When La2YSbP in Pmc21 is calculated with DFT (r2SCAN), the average distance d_avg from P to the 9 nearest atoms is 3.197 Å.